compound, system, theory, remark, "ε11^S (static, ⊥ c)", ε33^S (static)
"wurtzite AlN alloyed with Mg and Zr at 8.33% and 8.33% of the cation sites, respectively", "(0001) film at +2% biaxial strain, one quasi-random Al40Mg4Zr4N48 cell", DFT-LDA, not checked against measurements, 9.26, 12.63
wurtzite polymorph of Zn₀.₆₇Mg₀.₃₃O with Se substituting for 2.08 of every 100 anions, "stress-free, one quasi-random Zn32Mg16O47Se cell", r²SCAN+rVV10, not checked against measurements, 7.43, 8.49
"wurtzite AlN alloyed with Zn and V at 8.33% and 4.17% of the cation sites, respectively", "stress-free, one quasi-random Al42Zn4V2N48 cell", HSE, -, 8.61, 10.19
"wurtzite GaN alloyed with Mg and Nb at 8.33% and 4.17% of the cation sites, respectively", "stress-free, one quasi-random Ga42Mg4Nb2N48 cell", r²SCAN, not checked against measurements, 10.05, 11.29
wurtzite polymorph of AlN with P substituting for 8.33 of every 100 anions, "stress-free, Al48P4N44 cell", r²SCAN, -, 8.42, 10.62
wurtzite-structure AlN with 16.7% of its cation sites occupied by Y, "stress-free, one quasi-random Al40Y8N48 cell", GGA-PBEsol, -, 9.68, 12.12
wurtzite-structure Zn₀.₆₇Mg₀.₃₃O with 16.7% of its cation sites occupied by Be, "stress-free, one quasi-random Zn24Mg16Be8O48 cell", r²SCAN, not checked against measurements, 7.58, 8.67
wurtzite-structure GaN with 16.7% of its cation sites occupied by La, "stress-free, one quasi-random Ga40La8N48 cell", HSE, not checked against measurements, 12.09, 13.94
"wurtzite AlN alloyed with Zn and W at 6.25% and 2.08% of the cation sites, respectively", "stress-free, one quasi-random Al44Zn3WN48 cell", GGA-PBEsol, -, 8.80, 10.88
wurtzite AlN with Ca on 16.7% of the cation sites and Zr on 16.7% of the cation sites, "(0001) film at -2% biaxial strain, one quasi-random Al32Ca8Zr8N48 cell", DFT-LDA, not checked against measurements, 10.69, 12.77
w-GaN, (0001) film at -3% biaxial strain, r²SCAN+rVV10, not checked against measurements, 8.84, 10.19
"wurtzite AlN alloyed with Zn and Ti at 16.7% and 16.7% of the cation sites, respectively", "(0001) film at -1% biaxial strain, one quasi-random Al32Zn8Ti8N48 cell", DFT-LDA, not checked against measurements, 10.21, 12.46
wurtzite Al0.75Sc0.25N with Y on 8.33% of the cation sites, "(0001) film at -3% biaxial strain, one quasi-random Al32Sc12Y4N48 cell", DFT-LDA, not checked against measurements, 9.91, 12.26
wurtzite-structure AlN with 25% of its cation sites occupied by Sc, "(0001) film at -2% biaxial strain, one quasi-random Al36Sc12N48 cell", DFT-LDA, not checked against measurements, 9.21, 11.43
"wurtzite AlN doped with Y (25% of all cation sites), with the dopants filling adjacent c-planes in sequence", "stress-free, Al36Y12N48 cell", GGA-PBEsol, "the cell is held, and may deform if free", 11.19, 10.95
wurtzite-structure GaN with 33.3% of its cation sites occupied by Er, "stress-free, one quasi-random Ga32Er16N48 cell", r²SCAN+rVV10, not checked against measurements, 10.98, 13.89